DFT results

With r2SCAN, we obtain for C at the Σ13 (320)[001] STGB in fcc Cu (solute coverage of one atom per 0.69 nm²) (remark: not checked against measurements) a free-surface segregation energy from an interstitial site in bulk Cu (negative if bound) (solute at its most stable site on either fracture surface) of -0.74 eV.